Simulation summary

We ran r2SCAN+D4 on delafossite CuGaO₂ [R3̄m] and found that its density is 6.36 g/cc and its decomposition energy ΔEd (compound minus competing phases) is -9 meV/atom. When CuGaO2 (R-3m) is measured, the density is 6.034 g/cm³ (X-ray).
When Cd4GeTeS5 [Cc] is calculated with DFT-r2SCAN, the density is 4.76 g/cc, the decomposition energy ΔEd (compound minus competing phases) is -3 meV/atom and the cohesion energy is 2.94 eV per atom.
When BN [R3̄m] is calculated with rev-vdW-DF2, the density is 2.31 g/cc and the decomposition energy ΔEd (compound minus competing phases) is -1187 meV/atom. Experimentally, BN (phase not stated) has a density of 2.27 g/cm³ (theoretical density).
We ran DFT-r2SCAN on Si₄As₂O₁₁ [P1] and found that its density is 2.71 g/cc, its decomposition energy ΔEd (compound minus competing phases) is 34 meV/atom and its cohesion energy is 5.75 eV per atom.
We ran r2SCAN+rVV10 on Tl₂Ge₂Te₃ [C2/c] and found that its density is 6.99 g/cc, its decomposition energy ΔEd (compound minus competing phases) is 93 meV/atom and its cohesion energy is 3.01 eV per atom.
When the magnesium nickel oxide Mg₃NiO₄ [Pm3̄m] is calculated with r2SCAN+U, the density is 4.38 g/cc and the decomposition energy ΔEd (compound minus competing phases) is -5 meV/atom.
When the tungsten oxide WO₃ [P6₃/mcm] is calculated with DFT-r2SCAN, the density is 6.40 g/cc, the decomposition energy ΔEd (compound minus competing phases) is 15 meV/atom and the cohesion energy is 6.42 eV per atom. Measurements on WO3 (P21/c) find a cohesive energy of 2439.8 kJ/mol (enthalpy of atomisation at 298.15 K). Measurements on WO3 (monoclinic, P21/c) find a density of 7.2 g/cm³.
We ran DFT-r2SCAN on the strontium tantalum vanadium oxide Sr₄Ta₃VO₁₂ [I4₁/a] and found that its density is 7.35 g/cc, its decomposition energy ΔEd (compound minus competing phases) is 18 meV/atom and its cohesion energy is 6.69 eV per atom.
We ran r2SCAN+D4 on Hf2TiTe2 [I4/mmm] and found that its density is 8.94 g/cc, its decomposition energy ΔEd (compound minus competing phases) is 10 meV/atom and its density of states at the Fermi level is 0.38 per eV per atom.
When Ag₃Au₂In intermetallic [R32] is calculated with DFT-r2SCAN, the density is 12.81 g/cc, the decomposition energy ΔEd (compound minus competing phases) is 29 meV/atom, the cohesion energy is 3.08 eV per atom and the density of states at the Fermi level is 0.30 per eV per atom.
We ran DFT-r2SCAN on Ba₅C₂₄F₈ [P3] and found that its density is 3.80 g/cc, its decomposition energy ΔEd (compound minus competing phases) is 22 meV/atom, its cohesion energy is 6.77 eV per atom and its density of states at the Fermi level is 0.06 per eV per atom.
We ran DFT-r2SCAN on Ru2Ga2Ge6Te3 [P-6m2] and found that its density is 6.43 g/cc, its decomposition energy ΔEd (compound minus competing phases) is 226 meV/atom, its cohesion energy is 3.77 eV per atom and its density of states at the Fermi level is 0.23 per eV per atom.
When 1T-RhTe₂ is calculated with vdW-DF-cx, the density is 8.40 g/cc, the decomposition energy ΔEd (compound minus competing phases) is 28 meV/atom and the density of states at the Fermi level is 0.54 per eV per atom. As measured, it has a density of 8.26 g/cm³ (X-ray density).
When the aluminum vanadium oxide AlVO₄ [P1̄] is calculated with r2SCAN+rVV10, the density is 3.36 g/cc, the decomposition energy ΔEd (compound minus competing phases) is -23 meV/atom and the cohesion energy is 6.24 eV per atom.
We ran DFT-r2SCAN on hexagonal Y₂O₂S and found that its density is 4.89 g/cc, its decomposition energy ΔEd (compound minus competing phases) is -105 meV/atom and its cohesion energy is 6.89 eV per atom. Measurements on Y2O2S (P-3m1) find a density of 4.9 g/cm³ (Tb-activated phosphor).
We ran DFT-HSE06 on TmBiO3 [C2/c] and found that its density is 8.99 g/cc and its decomposition energy ΔEd (compound minus competing phases) is 32 meV/atom.
We ran DFT-r2SCAN on Nb5MoB12 [P6/mmm] and found that its density is 6.96 g/cc, its decomposition energy ΔEd (compound minus competing phases) is 43 meV/atom, its cohesion energy is 6.90 eV per atom and its density of states at the Fermi level is 0.38 per eV per atom.
We ran DFT-r2SCAN on the thallium zirconium selenide Tl₂ZrSe₃ [P2₁/m] and found that its density is 7.07 g/cc, its decomposition energy ΔEd (compound minus competing phases) is -16 meV/atom and its cohesion energy is 3.97 eV per atom.
When Li₂MgSc₄Si₈O₂₄ [C2/m] is calculated with DFT-PBEsol, the density is 2.98 g/cc and the decomposition energy ΔEd (compound minus competing phases) is 29 meV/atom.
When Zn(OH)Cl [Pna2₁] is calculated with DFT-PBEsol, the density is 3.08 g/cc and the decomposition energy ΔEd (compound minus competing phases) is 43 meV/atom.
When Li2PtH3 [Immm] is calculated with DFT-r2SCAN, the density is 6.38 g/cc, the decomposition energy ΔEd (compound minus competing phases) is 26 meV/atom, the cohesion energy is 3.13 eV per atom and the density of states at the Fermi level is 0.08 per eV per atom.
When Ni2HfS4 [I41/a] is calculated with DFT-r2SCAN, the density is 6.20 g/cc, the decomposition energy ΔEd (compound minus competing phases) is 72 meV/atom and the cohesion energy is 4.91 eV per atom.
When Ga₃OCl₅ [P1̄] is calculated with r2SCAN+rVV10, the density is 2.82 g/cc, the decomposition energy ΔEd (compound minus competing phases) is 42 meV/atom and the cohesion energy is 3.45 eV per atom.
When ordered Ge₀.₅Si₀.₅ [R3̄m] is calculated with DFT-r2SCAN, the density is 3.91 g/cc, the decomposition energy ΔEd (compound minus competing phases) is 14 meV/atom and the cohesion energy is 4.26 eV per atom.
When YRhSn [P-62m] is calculated with DFT-r2SCAN, the density is 8.20 g/cc, the decomposition energy ΔEd (compound minus competing phases) is -52 meV/atom, the cohesion energy is 5.21 eV per atom and the density of states at the Fermi level is 0.55 per eV per atom.
We ran rev-vdW-DF2 on NH₄Cl [R3m] and found that its density is 1.27 g/cc and its decomposition energy ΔEd (compound minus competing phases) is 19 meV/atom. In the lab, NH4Cl (solid, Pm-3m) shows a density of 1.526 g/cm³ (298 K, cubic).
When K3Co8Te8 [P4/mmm] is calculated with DFT-r2SCAN, the density is 5.29 g/cc, the decomposition energy ΔEd (compound minus competing phases) is 94 meV/atom, the cohesion energy is 3.37 eV per atom and the density of states at the Fermi level is 0.31 per eV per atom.
We ran DFT-r2SCAN on Li₂Ru₁₂Rh₃Pd₃ intermetallic [P6̄m2] and found that its density is 11.31 g/cc, its decomposition energy ΔEd (compound minus competing phases) is 25 meV/atom, its cohesion energy is 5.44 eV per atom and its density of states at the Fermi level is 0.74 per eV per atom.
We ran DFT-r2SCAN on CaTiTaVCo₂RuSb₄ [R3m] and found that its density is 7.80 g/cc, its decomposition energy ΔEd (compound minus competing phases) is 31 meV/atom and its cohesion energy is 4.66 eV per atom.
We ran DFT-r2SCAN on the strontium iridium oxide SrIrO₃ [Cmcm] and found that its density is 8.86 g/cc, its decomposition energy ΔEd (compound minus competing phases) is -13 meV/atom and its cohesion energy is 5.33 eV per atom.
We ran DFT-r2SCAN on Sc₄O₃N [Pm3̄m] and found that its density is 4.53 g/cc, its decomposition energy ΔEd (compound minus competing phases) is 46 meV/atom and its density of states at the Fermi level is 0.33 per eV per atom.
When Mg₅SiSb [P4/mmm] is calculated with DFT-r2SCAN, the density is 2.88 g/cc, the decomposition energy ΔEd (compound minus competing phases) is 199 meV/atom, the cohesion energy is 2.33 eV per atom and the density of states at the Fermi level is 0.32 per eV per atom.